GGA-PBE run on hafnium(IV) telluride, atomically thin sheet, +1% biaxial strain in its plane (remark: without LO-TO splitting) finished: top zone-centre optical mode = 173 cm^-1
SevenNet-l3i5 (machine-learned potential) run on ordered K0.5Li0.5TaO3 in No. 146, +1% uniaxial strain along [0001] finished: mean atomic volume = 13.0 Å^3/atom
SevenNet-0 (machine-learned potential) run on ordered SrHf0.5Ti0.5O3 in No. 38, -2% uniaxial strain along [010] finished: strain energy E_s = 3.613 meV/atom, applied uniaxial stress (σ > 0 for tension) = -4.342 GPa
PBE0 run on B3 aluminium antimonide finished: calculated band gap E_g = 2.34 eV; vs measured: band gap = 1.62 eV (300 K)
GGA-PBEsol run on N6 Ti1 Zr5 in No. 47 finished: formation enthalpy = -1.94 eV per atom
rev-vdW-DF2 run on Cl1 Ga2 N1 in No. 187, at 2 GPa finished: mean atomic volume = 18.9 Å^3/atom
r2SCAN+rVV10 run on Cr1 O6 Te1 in No. 38 finished: mean atomic volume = 12.9 Å^3/atom
LDA run on ordered GaTe0.5Se0.5, atomically thin sheet (remark: without LO-TO splitting) finished: top zone-centre optical mode = 300 cm^-1